Simulation summary

Crystal & Symmetry & System & Functional & Depth of the donor charge transition level from the CBM [eV] & Energy of the defect's acceptor level (E_VBM = 0) [eV] & Deepest defect level measured from the nearest band edge [eV] \\
\hline
4H-silicon carbide & - & selenium substituting for silicon & r2SCAN, against HSE06's band edges & 0.82 & 2.88 & 1.11 \\
Sc3IrO6 & R-3, #148 & iridium interstitial & r2SCAN, against HSE06's band edges & 3.01 & 1.46 & 1.46 \\